Simulation summary

Formula  Symmetry  Functional  Calculated bandgap [eV]  measured
LaGaTeO6  P312  HSE06  5.29  -
PtTiF6  R-3  HSE06  3.35  -
LaZnNS  R3m  r²SCAN+rVV10  2.33  -
cubic barium zirconium oxide  Pm-3m  HSE06  4.69  band gap 5.3 eV (cubic perovskite)
TlCrF4  P4/mbm  r²SCAN+U  3.04  -
S2O7I3Cl3  P1  HSE06  2.49  -
LiSiON  R3m  HSE06  5.81  -
AgPbF6  P-1  HSE06  2.68  -
Zn3MnS4  P3m1  r²SCAN  2.23  -
Ti2V3Cu  R-3m  PBEsol  0.00  -
BaCdS2  P3_121  HSEsol  3.14  -
lithium bisulfide (LiHS)  C2  r²SCAN  4.44  -